Compound; Symmetry; Case; Functional; Result
Ga₂CoTi; -; slab model of the (001) surface, thickness: approx. 9 Å, indexing: ordered cell; DFT (PBEsol); "a-axis length 3.962 Å; lattice parameter b 9.120 Å; mean nearest-neighbour distance 2.407 Å; thickness between the outermost atoms 8.510 Å"
TaNb6C2N5; P-6m2; O substituting for N (site 1 of 3), 20% O; r2SCAN meta-GGA; "a-axis length 2.974 Å; lattice parameter c 20.25 Å; average distance from the dopant site to its 6 nearest neighbors 2.296 Å; relative change in volume per atom 0.496 %"
ordered Sc₀.₁₂₅Ga₀.₆₂₅Al₀.₂₅N; Cm; gallium-site silicon (site 5 of 5), 1 out of 10; r2SCAN meta-GGA; "a-axis length 21.40 Å; lattice parameter b 3.198 Å; lattice parameter c 5.546 Å; average distance from the dopant site to its 4 nearest neighbors 1.793 Å; relative change in volume per atom -0.156 %"
PdY₂As₂; P6₃mc; palladium-site nickel, 1 out of 8; r2SCAN meta-GGA; "a-axis length 4.233 Å; lattice parameter c 14.10 Å; average distance from the dopant site to its 3 nearest neighbors 2.325 Å; relative change in volume per atom -0.716 %"
AuFr₅Br₄; Fmmm; bromine-site sulfur (site 2 of 2), 1 out of 12; HSE06 hybrid DFT; "a-axis length 7.531 Å; lattice parameter b 7.502 Å; lattice parameter c 37.42 Å; relative change in volume per atom -0.047 %"
VNb₈; I4/mmm; niobium-site tungsten (14-fold site), 4.17% W substitution; r2SCAN meta-GGA; "a-axis length 9.807 Å; lattice parameter c 3.266 Å; average distance from the dopant site to its 14 nearest neighbors 2.986 Å; relative change in volume per atom -0.390 %"
Hg2Zn4S3Se3; P3m1; Cd substituting for Hg (site 2 of 2), 1 in 8; r2SCAN meta-GGA; "a-axis length 4.023 Å; lattice parameter c 19.85 Å; average distance from the dopant site to its 4 nearest neighbors 2.543 Å; relative change in volume per atom -0.086 %"
TiWO₄; -; slab model of the (110) surface, thickness ≈ 7 Å, indexed as {100} in the underlying tetragonal cell; DFT (PBEsol); "a-axis length 5.738 Å; lattice parameter b 9.497 Å; mean nearest-neighbour distance 1.869 Å; thickness between the outermost atoms 6.906 Å"